Simulation summary

[rev-vdW-DF2//r2SCAN+rVV10] hydrogen-terminated silicon (111) with one Si-H bond per top-layer atom, etch step (*Si)3Si(NH2) + HCl(g) → (*Si)2SiCl(NH2) + *SiH (HCl breaking the Si-Si back bond), 1.15 nm² cell (remark: r2SCAN+rVV10 missed its lab check on barriers; a lower path may exist): forward barrier from the adsorbed state = 1.55 eV, relative TS energy (separated reactants = 0) = 1.18 eV, reverse barrier = 1.12 eV
[RPBE//r2SCAN+rVV10] α-cristobalite SiO₂(101) with a single-silanol surface concentration of 4.9 × 10¹⁴ cm⁻², reaction O-H* + SiMeCl3 → O-SiMeCl2* + HCl (first ligand exchange), 1.63 nm² cell (remark: r2SCAN+rVV10 missed its lab check on barriers): forward barrier from the adsorbed state = 1.13 eV, relative energy of the TS (separated reactants = 0) = 1.29 eV, E(TS) − E(adsorbed products) = 1.44 eV, effective activation barrier E_eff (maximum height of any state above any preceding state, desorption included) = 1.31 eV
[HSE06-D3(BJ)//r2SCAN+rVV10] a-HfO₂ with a surface OH coverage of 6.7 per nm², reaction PCl3 → PCl2* + Cl*, 1.19 nm² cell (remark: r2SCAN+rVV10 missed its lab check on barriers; an unconfirmed saddle; one patch of a glass that a learned potential made; other bonds change too): activation energy Ea referenced to the adsorbed state = 0.41 eV, ETS − E(separated reactants) = -0.55 eV
[rev-vdW-DF2//r2SCAN+rVV10] otherwise H-passivated Si(001)-2×1 surface, reaction B2H6(g) → BH3* + BH3(g) (dissociative adsorption; one BH3 stays on the Si atom) at the two atoms of one dimer (bare Si and bare Ge), 2.36 nm² cell (remark: r2SCAN+rVV10 missed its lab check on barriers; a lower path may exist; no saddle was found): Ea (relative to the adsorbed state) = 1.08 eV, ΔE‡_overall, largest rise from any state to a subsequent one, desorption step included = 1.08 eV